DFT results

Within r2SCAN+rVV10, rhombohedral Rb6OBr4 (space group R-3c) is found to have a root-mean-square displacement of Rb along one axis at 0 K of 0.055 Å, a root-mean-square displacement of O along one axis at 0 K of 0.070 Å and a root-mean-square displacement of Br along one axis at 0 K of 0.059 Å. Within r²SCAN, YBiO4 (space group C2/c) is found to have a root-mean-square displacement of Y along one axis at 0 K of 0.035 Å, a root-mean-square displacement of Bi along one axis at 0 K of 0.028 Å and a root-mean-square displacement of O along one axis at 0 K of 0.057 Å. triclinic K2Mn(SeO4)2·2H2O (space group P-1) was studied in r2SCAN+U, where its root-mean-square displacement of K along one axis at 0 K equals 0.065 Å, its root-mean-square displacement of Mn along one axis at 0 K equals 0.048 Å, its root-mean-square displacement of H along one axis at 0 K equals 0.144 Å, its root-mean-square displacement of Se along one axis at 0 K equals 0.042 Å and its root-mean-square displacement of O along one axis at 0 K equals 0.071 Å. cubic Rb2NaGaF6 (space group Fm-3m) was studied in r²SCAN, where its root-mean-square displacement of Rb along one axis at 0 K equals 0.048 Å, its root-mean-square displacement of Na along one axis at 0 K equals 0.062 Å, its root-mean-square displacement of Ga along one axis at 0 K equals 0.038 Å and its root-mean-square displacement of F along one axis at 0 K equals 0.066 Å. orthorhombic CaAgVO4 (space group Pnma) was studied in r²SCAN, where its root-mean-square displacement of Ag along one axis at 0 K equals 0.053 Å, its root-mean-square displacement of Ca along one axis at 0 K equals 0.050 Å, its root-mean-square displacement of V along one axis at 0 K equals 0.039 Å and its root-mean-square displacement of O along one axis at 0 K equals 0.064 Å. rhombohedral Li3Fe2(PO4)3 (space group R-3) was studied in r2SCAN+U, where its root-mean-square displacement of Li along one axis at 0 K equals 0.087 Å, its root-mean-square displacement of Fe along one axis at 0 K equals 0.039 Å, its root-mean-square displacement of P along one axis at 0 K equals 0.039 Å and its root-mean-square displacement of O along one axis at 0 K equals 0.058 Å. tetragonal ZrCuSiP (space group P4/nmm) was studied in r²SCAN, where its root-mean-square displacement of Zr along one axis at 0 K equals 0.033 Å, its root-mean-square displacement of Cu along one axis at 0 K equals 0.044 Å, its root-mean-square displacement of Si along one axis at 0 K equals 0.047 Å and its root-mean-square displacement of P along one axis at 0 K equals 0.045 Å. Within r2SCAN+rVV10, rhombohedral K4ZnP2 (space group R-3m) is found to have a root-mean-square displacement of K along one axis at 0 K of 0.070 Å, a root-mean-square displacement of Zn along one axis at 0 K of 0.053 Å and a root-mean-square displacement of P along one axis at 0 K of 0.064 Å. Within r²SCAN, tetragonal Ti3B2 (space group P4/mbm) is found to have a root-mean-square displacement of Ti along one axis at 0 K of 0.039 Å and a root-mean-square displacement of B along one axis at 0 K of 0.058 Å. Within r²SCAN, orthorhombic SrAlO(BO3) (space group Pccn) is found to have a root-mean-square displacement of Sr along one axis at 0 K of 0.043 Å, a root-mean-square displacement of Al along one axis at 0 K of 0.045 Å, a root-mean-square displacement of B along one axis at 0 K of 0.053 Å and a root-mean-square displacement of O along one axis at 0 K of 0.060 Å. Within r²SCAN, orthorhombic CuHgSeCl (space group Pbam) is found to have a root-mean-square displacement of Cu along one axis at 0 K of 0.058 Å, a root-mean-square displacement of Hg along one axis at 0 K of 0.044 Å, a root-mean-square displacement of Se along one axis at 0 K of 0.044 Å and a root-mean-square displacement of Cl along one axis at 0 K of 0.068 Å. Within r²SCAN, rhombohedral K3Cu3As2 (space group R-3m) is found to have a root-mean-square displacement of K along one axis at 0 K of 0.068 Å, a root-mean-square displacement of Cu along one axis at 0 K of 0.057 Å and a root-mean-square displacement of As along one axis at 0 K of 0.048 Å. Within r²SCAN, monoclinic SrSnGeO5 (space group C2/c) is found to have a root-mean-square displacement of Sr along one axis at 0 K of 0.044 Å, a root-mean-square displacement of Sn along one axis at 0 K of 0.031 Å, a root-mean-square displacement of Ge along one axis at 0 K of 0.034 Å and a root-mean-square displacement of O along one axis at 0 K of 0.057 Å. tetragonal BaLa2ZnS5 (space group I4/mcm) was studied in r²SCAN, where its root-mean-square displacement of Ba along one axis at 0 K equals 0.043 Å, its root-mean-square displacement of La along one axis at 0 K equals 0.036 Å, its root-mean-square displacement of Zn along one axis at 0 K equals 0.045 Å and its root-mean-square displacement of S along one axis at 0 K equals 0.056 Å. Within r²SCAN, tetragonal AgGa5S8 (space group P-42m) is found to have a root-mean-square displacement of Ag along one axis at 0 K of 0.053 Å, a root-mean-square displacement of Ga along one axis at 0 K of 0.044 Å and a root-mean-square displacement of S along one axis at 0 K of 0.052 Å. Within r2SCAN+rVV10, Gd2GeI2 (space group P-3m1) is found to have a root-mean-square displacement of Gd along one axis at 0 K of 0.035 Å, a root-mean-square displacement of Ge along one axis at 0 K of 0.041 Å and a root-mean-square displacement of I along one axis at 0 K of 0.043 Å. tetragonal ZnIrSbO6 (space group P4_2nm) was studied in r²SCAN, where its root-mean-square displacement of Zn along one axis at 0 K equals 0.040 Å, its root-mean-square displacement of Ir along one axis at 0 K equals 0.024 Å, its root-mean-square displacement of Sb along one axis at 0 K equals 0.028 Å and its root-mean-square displacement of O along one axis at 0 K equals 0.053 Å. Within r2SCAN+U, monoclinic Y2AlVO6 (space group P2_1/c) is found to have a root-mean-square displacement of Y along one axis at 0 K of 0.035 Å, a root-mean-square displacement of Al along one axis at 0 K of 0.042 Å, a root-mean-square displacement of V along one axis at 0 K of 0.035 Å and a root-mean-square displacement of O along one axis at 0 K of 0.053 Å. orthorhombic Tm(SeO3)Cl (space group Pnma) was studied in r²SCAN, where its root-mean-square displacement of Tm along one axis at 0 K equals 0.032 Å, its root-mean-square displacement of Se along one axis at 0 K equals 0.040 Å, its root-mean-square displacement of Cl along one axis at 0 K equals 0.064 Å and its root-mean-square displacement of O along one axis at 0 K equals 0.064 Å. tetragonal BeS (space group P4_2/mnm) was studied in r²SCAN, where its root-mean-square displacement of Be along one axis at 0 K equals 0.067 Å and its root-mean-square displacement of S along one axis at 0 K equals 0.048 Å. Within r2SCAN+rVV10, orthorhombic MgH4S2I2 (space group Cmm2) is found to have a root-mean-square displacement of Mg along one axis at 0 K of 0.066 Å, a root-mean-square displacement of H along one axis at 0 K of 0.189 Å, a root-mean-square displacement of S along one axis at 0 K of 0.072 Å and a root-mean-square displacement of I along one axis at 0 K of 0.049 Å. Within r²SCAN, t-CPPD (Ca2P2O7·2H2O) is found to have a root-mean-square displacement of Ca along one axis at 0 K of 0.049 Å, a root-mean-square displacement of H along one axis at 0 K of 0.136 Å, a root-mean-square displacement of P along one axis at 0 K of 0.042 Å and a root-mean-square displacement of O along one axis at 0 K of 0.063 Å. Within r²SCAN, orthorhombic RbCo2Se3 (space group Cmcm) is found to have a root-mean-square displacement of Rb along one axis at 0 K of 0.061 Å, a root-mean-square displacement of Co along one axis at 0 K of 0.048 Å and a root-mean-square displacement of Se along one axis at 0 K of 0.051 Å. Ba2PtHfO6 (space group Fm-3m) was studied in r²SCAN, where its root-mean-square displacement of Ba along one axis at 0 K equals 0.034 Å, its root-mean-square displacement of Pt along one axis at 0 K equals 0.023 Å, its root-mean-square displacement of Hf along one axis at 0 K equals 0.026 Å and its root-mean-square displacement of O along one axis at 0 K equals 0.057 Å. monoclinic CuCrP2Se6 (space group C2) was studied in r2SCAN+rVV10 (remark: At 298 K the displacement of Cu is too large for harmonic theory to hold), where its root-mean-square displacement of Cu along one axis at 0 K equals 0.098 Å, its root-mean-square displacement of Cr along one axis at 0 K equals 0.044 Å, its root-mean-square displacement of P along one axis at 0 K equals 0.047 Å and its root-mean-square displacement of Se along one axis at 0 K equals 0.045 Å. eitelite Na2Mg(CO3)2 was studied in r²SCAN, where its root-mean-square displacement of Na along one axis at 0 K equals 0.067 Å, its root-mean-square displacement of Mg along one axis at 0 K equals 0.051 Å, its root-mean-square displacement of C along one axis at 0 K equals 0.051 Å and its root-mean-square displacement of O along one axis at 0 K equals 0.062 Å. AsPO4 (space group Pnma) was studied in r2SCAN+rVV10, where its root-mean-square displacement of As along one axis at 0 K equals 0.041 Å, its root-mean-square displacement of P along one axis at 0 K equals 0.042 Å and its root-mean-square displacement of O along one axis at 0 K equals 0.060 Å. tetragonal CdIn4Br6 (space group P4/mnc) was studied in r2SCAN+rVV10, where its root-mean-square displacement of Cd along one axis at 0 K equals 0.048 Å, its root-mean-square displacement of In along one axis at 0 K equals 0.060 Å and its root-mean-square displacement of Br along one axis at 0 K equals 0.054 Å. melilite-type Ba2ZnGe2OS6 was studied in r²SCAN, where its root-mean-square displacement of Ba along one axis at 0 K equals 0.041 Å, its root-mean-square displacement of Zn along one axis at 0 K equals 0.048 Å, its root-mean-square displacement of Ge along one axis at 0 K equals 0.041 Å, its root-mean-square displacement of O along one axis at 0 K equals 0.063 Å and its root-mean-square displacement of S along one axis at 0 K equals 0.055 Å. orthorhombic Ba3HfF10 (space group Cmcm) was studied in r²SCAN, where its root-mean-square displacement of Ba along one axis at 0 K equals 0.038 Å, its root-mean-square displacement of Hf along one axis at 0 K equals 0.030 Å and its root-mean-square displacement of F along one axis at 0 K equals 0.066 Å. Within r²SCAN, ilmenite-type KSbO3 is found to have a root-mean-square displacement of K along one axis at 0 K of 0.057 Å, a root-mean-square displacement of Sb along one axis at 0 K of 0.031 Å and a root-mean-square displacement of O along one axis at 0 K of 0.057 Å. orthorhombic Ba2LaO3 (space group Immm) was studied in r²SCAN, where its root-mean-square displacement of Ba along one axis at 0 K equals 0.037 Å, its root-mean-square displacement of La along one axis at 0 K equals 0.036 Å and its root-mean-square displacement of O along one axis at 0 K equals 0.067 Å.